DFT-r2SCAN predicts that Li<sub>2</sub>MgPb<sub>3</sub> in P4/mmm has a volumetric mass density of 7.78 g/cm^3, a formation energy with respect to competing phases of 11 meV/atom, an E<sub>coh</sub> of 2.47 eV/atom and a density of states at the Fermi energy of 0.32 per eV per atom.